Computed values

## Ti2CN (R-3m, no. 166), (0001)-plane biaxial strain: +0.75%
PBEsol results
near-Fermi-level density of states (DOS, window half-width ≈ 0.2 eV): 0.311 states/eV per atom
average Fermi velocity: 6.256 10⁵ m/s

## ZrGe2O6 (C222, no. 21)
rigid-ion Morse (force field) results
cell volume per atom: 20 Å3/atom

## In2Ge2O5 (P-3m1, no. 164)
rVV10 results
cell volume per atom: 14 Å3/atom

## Cr2WMoN4 (P3m1), P3m1 order with 4% unlike pairs
PBE results
density: 9.943 g/cm^3
mean nearest-neighbour distance: 2.087 Å
a-axis lattice constant: 2.781 Å
lattice parameter c: 21.93 Å